Calculated properties

Task: estimate the MACE-MPA-0 (machine-learned potential) result for CoAuGa3 (No. 156).
Answer: formation energy from the elements -0.22 eV per atom